Simulation summary

RbSrBr₂Cl (Cmcm, #63) was studied in r2SCAN+rVV10 shifted to the HSE06 gap, where its real part of the refractive index for E ∥ a at 589 nm equals 1.72, its refractive index for 589 nm light polarised parallel to the b-axis equals 1.71 and its n (E ∥ c, λ = 589 nm) equals 1.69. Nb₇As₄ (C2/m, #12) was studied in r²SCAN, where its bulk modulus equals 190 GPa.